DFT results

r2SCAN + defect scattering theory predicts that a vacancy–C defect pair (V_Lu–Cᵢ) in LuSi (lutetium monosilicide) (Cmcm, orthorhombic) (in a hole beside the vacant site) (remark: not checked against measurements; probably only metastable against splitting into two defects) has an isotropic average of the dilute-limit defect resistivity per at.% of 79.0 μΩ cm per at.%, a residual resistivity increase per at.% of defects along [100], dilute limit of 133 μΩ cm per at.%, a specific residual resistivity along the b axis (dilute limit) of 85.5 μΩ cm per at.% and a c-axis residual resistivity per atomic percent in the dilute limit of 18.9 μΩ cm per at.%. r2SCAN + defect scattering theory predicts that F at a vacancy of Cu near Cu on Al's site in CuAl (C2/m, monoclinic) (replacing one 4i Al atom whose nearest neighbor is Cu at 2.43 Å, cell with β = 125°) (remark: not checked against measurements; less reliable, as a host atom has left its site) has an isotropic average of the dilute-limit defect resistivity per at.% of 20.0 μΩ cm per at.%, a residual resistivity increase per at.% of defects along [100], dilute limit of 23.9 μΩ cm per at.%, a specific residual resistivity along the b axis (dilute limit) of 17.9 μΩ cm per at.% and a c-axis residual resistivity per atomic percent in the dilute limit of 17.1 μΩ cm per at.%. LAK + defect scattering theory predicts that a vacancy–C defect pair (V_Al–Cᵢ) in Al₃Zr (zirconium trialuminide) (I4/mmm, tetragonal) (vacancy on the 4d Al site, in a hole beside the vacant site, D023 structure) (remark: not checked against measurements) has an isotropic average of the dilute-limit defect resistivity per at.% of 28.1 μΩ cm per at.%.